Crystal	Case	Method	Remark	Result
P-4m2 Si$_3$Ge with 2.5×10²⁰ B atoms/cm³ occupying 0.694% of the Si positions	ordered alloy, periodic array of neutral dopants, site beside 4 Si, at the undoped r2SCAN lattice, a competing form, moved to the site beside 2 Si and 2 Ge, site symmetry mm2	r2SCAN meta-GGA	not checked against measurements	energy relative to the preferred form with site symmetry -42m 0.120 eV; mean nearest-neighbor distance of B 2.117 Å; shortest nearest-neighbor distance of B 2.086 Å; longest nearest-neighbor distance of B 2.149 Å; displacement of B from the lattice site 0.02 Å
P-doped Si$_3$Ge (P-4m2) with 4.17% of the Si sites substituted (1.5×10²¹ cm⁻³)	ordered alloy, periodic array of neutral dopants, site beside 4 Si, at the undoped r2SCAN lattice, a competing form, moved to the site beside 2 Si and 2 Ge, site symmetry mm2	r2SCAN meta-GGA	not checked against measurements	energy relative to the preferred form with site symmetry -42m 0.010 eV; mean nearest-neighbor distance of P 2.381 Å; shortest nearest-neighbor distance of P 2.342 Å; longest nearest-neighbor distance of P 2.421 Å; displacement of P from the lattice site 0.01 Å